First-principles data

Formula & Space group & Theory & Mg quadrupolar coupling magnitude [MHz] & Highest Mg NQR frequency [MHz] \\
\hline
Ba2MgAg3Al4 & P-4m2 & DFT-r2SCAN & 2.67 & 0.801 \\